Calculated properties

Ti3Ni (Imm2) by hybrid DFT (HSE06) → electronic DOS in a window of about ±0.4 eV centered on the Fermi energy 0.730 states/eV per atom
CaY2SnN (P4/mmm), neutral Y-on-Ca antisite, 30-atom cell by DFT (r2SCAN) → electronic DOS in a window of about ±0.4 eV centered on the Fermi energy 0.442 states/eV per atom
Au₅Ag₄Zn₄ (I4/m) by hybrid DFT (HSE06) → electronic DOS in a window of about ±0.4 eV centered on the Fermi energy 0.248 states/eV per atom
TiMo2Ge6 (C222) by HSEsol → electronic DOS in a window of about ±0.4 eV centered on the Fermi energy 0.263 states/eV per atom
La2ZnGe (Fm-3m) by DFT (PBEsol) → electronic DOS in a window of about ±0.4 eV centered on the Fermi energy 0.724 states/eV per atom
Au₂Al (Cmc2₁) by DFT (r2SCAN) → electronic DOS in a window of about ±0.4 eV centered on the Fermi energy 0.278 states/eV per atom
Au2CuZn4 (R-3m) by r2SCAN+SOC (remark: doubtful) → electronic DOS in a window of about ±0.4 eV centered on the Fermi energy 0.244 states/eV per atom
Hf₂TlC (P6₃/mmc) by DFT (PBEsol) (remark: doubtful) → electronic DOS in a window of about ±0.4 eV centered on the Fermi energy 0.266 states/eV per atom
Y₃Fe₇Co₂ (C2/m), Pt_Co defect, 1 in every 6 substituted by DFT (PBEsol) → electronic DOS in a window of about ±0.4 eV centered on the Fermi energy 1.077 states/eV per atom, near-EF spin polarization -25.66 %, net spin magnetic moment per cell 43.31 μ_B, largest single-site spin moment (m_max) 2.003 μ_B
TiW (R3) by DFT (r2SCAN) (remark: doubtful: the average over energy may be far from the value at the Fermi level itself, and can even change the other way) → electronic DOS in a window of about ±0.4 eV centered on the Fermi energy 0.944 states/eV per atom
La₉In₃C₂ (P3̄m1), neutral In_La defect (14-fold site), supercell of 28 atoms by r2SCAN+SOC → electronic DOS in a window of about ±0.4 eV centered on the Fermi energy 0.723 states/eV per atom
PuBr3 (P63/m) by DFT (PBEsol) (remark: doubtful) → electronic DOS in a window of about ±0.4 eV centered on the Fermi energy 1.820 states/eV per atom, near-EF spin polarization 100 %